{"formula": "orthorhombic AgLaSrTeSe2", "sg": "Cmcm, no. 63", "xc": "r2SCAN+rVV10", "Se-site Vzz [×10²¹ V/m²]": 12.1, "asymmetry parameter η of the Se EFG tensor": 0.14}
{"formula": "tetragonal Au9Ag2Sb", "sg": "P4/mmm, no. 123", "xc": "r²SCAN", "Ag-site Vzz [×10²¹ V/m²]": 0.25, "asymmetry parameter η of the Ag EFG tensor": 0.00, "Sb-site Vzz [×10²¹ V/m²]": 8.73, "asymmetry parameter η of the Sb EFG tensor": 0.00, "unsigned quadrupole coupling constant (QCC) of Sb [MHz]": 115, "highest-frequency Sb NQR line [MHz]": 34.4}
{"formula": "tetragonal SnNi6V", "sg": "P4/mmm, no. 123", "xc": "r²SCAN", "V-site Vzz [×10²¹ V/m²]": 0.34, "asymmetry parameter η of the V EFG tensor": 0.00, "unsigned quadrupole coupling constant (QCC) of V [MHz]": 0.421, "highest-frequency V NQR line [MHz]": 0.090, "Sn-site Vzz [×10²¹ V/m²]": 1.66, "asymmetry parameter η of the Sn EFG tensor": 0.00}
{"formula": "monoclinic U2YTl3Se6", "sg": "C2/m, no. 12", "xc": "r2SCAN+rVV10", "Y-site Vzz [×10²¹ V/m²]": 0.73, "asymmetry parameter η of the Y EFG tensor": 0.38}
{"formula": "tetragonal PdLaGeP", "sg": "P4/nmm, no. 129", "xc": "r²SCAN", "La-site Vzz [×10²¹ V/m²]": 5.01, "asymmetry parameter η of the La EFG tensor": 0.00, "unsigned quadrupole coupling constant (QCC) of La [MHz]": 25.0, "highest-frequency La NQR line [MHz]": 5.35, "Ge-site Vzz [×10²¹ V/m²]": 1.13, "asymmetry parameter η of the Ge EFG tensor": 0.00}
{"formula": "monoclinic IrNi2Y2", "sg": "C2/c, no. 15", "xc": "r²SCAN", "Y-site Vzz [×10²¹ V/m²]": -3.14, "asymmetry parameter η of the Y EFG tensor": 0.72, "Ni-site Vzz [×10²¹ V/m²]": 3.46, "asymmetry parameter η of the Ni EFG tensor": 0.24, "unsigned quadrupole coupling constant (QCC) of Ni [MHz]": 13.6, "highest-frequency Ni NQR line [MHz]": 6.85}
{"formula": "orthorhombic Rh4HfSi2", "sg": "Pnma, no. 62", "xc": "r²SCAN", "Hf-site Vzz [×10²¹ V/m²]": 11.8, "asymmetry parameter η of the Hf EFG tensor": 0.55, "unsigned quadrupole coupling constant (QCC) of Hf [MHz]": 960, "highest-frequency Hf NQR line [MHz]": 199}
{"formula": "orthorhombic InPtAgO4", "sg": "Imma, no. 74", "xc": "r²SCAN", "Ag-site Vzz [×10²¹ V/m²]": 3.04, "asymmetry parameter η of the Ag EFG tensor": 0.23, "In-site Vzz [×10²¹ V/m²]": -13.2, "asymmetry parameter η of the In EFG tensor": 0.85, "unsigned quadrupole coupling constant (QCC) of In [MHz]": 246, "highest-frequency In NQR line [MHz]": 38.4}
{"formula": "BaZrBi2", "sg": "R-3m", "xc": "r2SCAN+rVV10", "Ba-site Vzz [×10²¹ V/m²]": -2.42, "asymmetry parameter η of the Ba EFG tensor": 0.00, "unsigned quadrupole coupling constant (QCC) of Ba [MHz]": 13.8, "highest-frequency Ba NQR line [MHz]": 6.90, "Zr-site Vzz [×10²¹ V/m²]": -2.29, "asymmetry parameter η of the Zr EFG tensor": 0.00}
{"formula": "rhombohedral Fe3Ge2", "sg": "R-3m, no. 166", "xc": "r²SCAN", "Fe-site Vzz [×10²¹ V/m²]": -5.53, "asymmetry parameter η of the Fe EFG tensor": 0.01}
{"formula": "tetragonal Ga2SbSe4", "sg": "P4/nnc, no. 126", "xc": "r2SCAN+rVV10", "Sb-site Vzz [×10²¹ V/m²]": -32.8, "asymmetry parameter η of the Sb EFG tensor": 0.00, "unsigned quadrupole coupling constant (QCC) of Sb [MHz]": 430, "highest-frequency Sb NQR line [MHz]": 129, "Se-site Vzz [×10²¹ V/m²]": -11.5, "asymmetry parameter η of the Se EFG tensor": 0.38}
{"formula": "orthorhombic CeRa2S4", "sg": "Pbam, no. 55", "xc": "r2SCAN+rVV10", "Ra-site Vzz [×10²¹ V/m²]": -19.7, "asymmetry parameter η of the Ra EFG tensor": 0.22, "Ce-site Vzz [×10²¹ V/m²]": 13.7, "asymmetry parameter η of the Ce EFG tensor": 0.69}
{"formula": "tetragonal K2TeO2F4", "sg": "I4/m, no. 87", "xc": "r²SCAN", "O-site Vzz [×10²¹ V/m²]": 17.0, "asymmetry parameter η of the O EFG tensor": 0.00, "unsigned quadrupole coupling constant (QCC) of O [MHz]": 10.5, "highest-frequency O NQR line [MHz]": 3.15, "F-site Vzz [×10²¹ V/m²]": 13.9, "asymmetry parameter η of the F EFG tensor": 0.09}
{"formula": "rhombohedral AlGePo", "sg": "R-3m, no. 166", "xc": "r2SCAN+rVV10", "Al-site Vzz [×10²¹ V/m²]": -3.09, "asymmetry parameter η of the Al EFG tensor": 0.00, "unsigned quadrupole coupling constant (QCC) of Al [MHz]": 10.9, "highest-frequency Al NQR line [MHz]": 3.28, "Ge-site Vzz [×10²¹ V/m²]": -7.29, "asymmetry parameter η of the Ge EFG tensor": 0.00}
{"formula": "CaLaAsTe", "sg": "R3m", "xc": "r2SCAN+rVV10", "Ca-site Vzz [×10²¹ V/m²]": 0.013, "asymmetry parameter η of the Ca EFG tensor": 0.00, "unsigned quadrupole coupling constant (QCC) of Ca [MHz]": 0.012, "highest-frequency Ca NQR line [MHz]": 0.003, "La-site Vzz [×10²¹ V/m²]": 1.98, "asymmetry parameter η of the La EFG tensor": 0.00}
{"formula": "monoclinic Ni5Fe", "sg": "C2/m, no. 12", "xc": "r²SCAN", "Fe-site Vzz [×10²¹ V/m²]": 1.38, "asymmetry parameter η of the Fe EFG tensor": 0.17}
{"formula": "tetragonal InCoFe2N", "sg": "P4/mmm, no. 123", "xc": "r²SCAN", "Fe-site Vzz [×10²¹ V/m²]": -5.37, "asymmetry parameter η of the Fe EFG tensor": 0.78, "Co-site Vzz [×10²¹ V/m²]": 1.49, "asymmetry parameter η of the Co EFG tensor": 0.00, "unsigned quadrupole coupling constant (QCC) of Co [MHz]": 15.1, "highest-frequency Co NQR line [MHz]": 3.24}
{"formula": "tetragonal InZn2Rh5La2", "sg": "P4/mbm, no. 127", "xc": "r²SCAN", "La-site Vzz [×10²¹ V/m²]": 10.9, "asymmetry parameter η of the La EFG tensor": 0.22, "unsigned quadrupole coupling constant (QCC) of La [MHz]": 54.3, "highest-frequency La NQR line [MHz]": 11.6, "Zn-site Vzz [×10²¹ V/m²]": -6.35, "asymmetry parameter η of the Zn EFG tensor": 0.48}
{"formula": "monoclinic Zn2Pt8Mn", "sg": "C2/m, no. 12", "xc": "r²SCAN", "Mn-site Vzz [×10²¹ V/m²]": -0.95, "asymmetry parameter η of the Mn EFG tensor": 0.92, "unsigned quadrupole coupling constant (QCC) of Mn [MHz]": 7.59, "highest-frequency Mn NQR line [MHz]": 2.03, "Zn-site Vzz [×10²¹ V/m²]": -2.32, "asymmetry parameter η of the Zn EFG tensor": 0.09}
{"formula": "tetragonal CuPt3Hf2", "sg": "P4mm, no. 99", "xc": "r²SCAN", "Cu-site Vzz [×10²¹ V/m²]": -2.33, "asymmetry parameter η of the Cu EFG tensor": 0.00, "unsigned quadrupole coupling constant (QCC) of Cu [MHz]": 12.4, "highest-frequency Cu NQR line [MHz]": 6.20}
{"formula": "tetragonal SnAu2Tm2", "sg": "P42/mnm, no. 136", "xc": "r²SCAN", "Sn-site Vzz [×10²¹ V/m²]": 4.54, "asymmetry parameter η of the Sn EFG tensor": 0.00}
{"formula": "monoclinic C14H15BrO", "sg": "P21, no. 4", "xc": "r2SCAN+rVV10", "O-site Vzz [×10²¹ V/m²]": -17.8, "asymmetry parameter η of the O EFG tensor": 0.22, "unsigned quadrupole coupling constant (QCC) of O [MHz]": 11.0, "highest-frequency O NQR line [MHz]": 3.27, "Br-site Vzz [×10²¹ V/m²]": 73.9, "asymmetry parameter η of the Br EFG tensor": 0.10}
{"formula": "monoclinic Rh2Na2GeS6", "sg": "C2/m, no. 12", "xc": "r²SCAN", "Na-site Vzz [×10²¹ V/m²]": -0.36, "asymmetry parameter η of the Na EFG tensor": 0.24, "unsigned quadrupole coupling constant (QCC) of Na [MHz]": 0.916, "highest-frequency Na NQR line [MHz]": 0.462, "Rh-site Vzz [×10²¹ V/m²]": 2.48, "asymmetry parameter η of the Rh EFG tensor": 0.39}
{"formula": "orthorhombic GaOF", "sg": "Pmmn, no. 59", "xc": "r2SCAN+rVV10", "Ga-site Vzz [×10²¹ V/m²]": -5.27, "asymmetry parameter η of the Ga EFG tensor": 0.90, "unsigned quadrupole coupling constant (QCC) of Ga [MHz]": 21.8, "highest-frequency Ga NQR line [MHz]": 12.3, "O-site Vzz [×10²¹ V/m²]": 4.34, "asymmetry parameter η of the O EFG tensor": 0.16}
{"formula": "cubic PdCo6Y12", "sg": "Im-3, no. 204", "xc": "r²SCAN", "Pd-site Vzz [×10²¹ V/m²]": 0.00}
{"formula": "monoclinic Ru2Sr2Ge2N", "sg": "C2/m, no. 12", "xc": "r²SCAN", "Sr-site Vzz [×10²¹ V/m²]": 2.08, "asymmetry parameter η of the Sr EFG tensor": 0.86, "unsigned quadrupole coupling constant (QCC) of Sr [MHz]": 15.4, "highest-frequency Sr NQR line [MHz]": 2.40, "Ru-site Vzz [×10²¹ V/m²]": 1.55, "asymmetry parameter η of the Ru EFG tensor": 0.50}
{"formula": "RaSrF4", "sg": "I41/amd", "xc": "r²SCAN", "Ra-site Vzz [×10²¹ V/m²]": 11.5, "asymmetry parameter η of the Ra EFG tensor": 0.00, "Sr-site Vzz [×10²¹ V/m²]": -1.08, "asymmetry parameter η of the Sr EFG tensor": 0.00, "unsigned quadrupole coupling constant (QCC) of Sr [MHz]": 7.93, "highest-frequency Sr NQR line [MHz]": 1.32}
{"formula": "monoclinic PtMnLi3O6", "sg": "C2, no. 5", "xc": "r²SCAN", "Mn-site Vzz [×10²¹ V/m²]": -3.13, "asymmetry parameter η of the Mn EFG tensor": 0.58, "unsigned quadrupole coupling constant (QCC) of Mn [MHz]": 25.0, "highest-frequency Mn NQR line [MHz]": 7.08}
{"formula": "tetragonal Mn3P", "sg": "I-4, no. 82", "xc": "r²SCAN", "P-site Vzz [×10²¹ V/m²]": 1.43, "asymmetry parameter η of the P EFG tensor": 0.82}
{"formula": "orthorhombic Ag2SeBr5", "sg": "Cmcm, no. 63", "xc": "r2SCAN+rVV10", "Ag-site Vzz [×10²¹ V/m²]": -5.13, "asymmetry parameter η of the Ag EFG tensor": 0.33, "Se-site Vzz [×10²¹ V/m²]": -47.4, "asymmetry parameter η of the Se EFG tensor": 0.02}
{"formula": "trigonal AgTlTeBr6", "sg": "P312, no. 149", "xc": "r2SCAN+rVV10", "Tl-site Vzz [×10²¹ V/m²]": -0.93, "asymmetry parameter η of the Tl EFG tensor": 0.00, "Ag-site Vzz [×10²¹ V/m²]": 0.72, "asymmetry parameter η of the Ag EFG tensor": 0.00, "Te-site Vzz [×10²¹ V/m²]": 0.36, "asymmetry parameter η of the Te EFG tensor": 0.00}
{"formula": "La2CeSi2", "sg": "P4/mbm", "xc": "r²SCAN", "La-site Vzz [×10²¹ V/m²]": 15.1, "asymmetry parameter η of the La EFG tensor": 0.15, "unsigned quadrupole coupling constant (QCC) of La [MHz]": 75.3, "highest-frequency La NQR line [MHz]": 16.1, "Si-site Vzz [×10²¹ V/m²]": 2.34, "asymmetry parameter η of the Si EFG tensor": 0.32}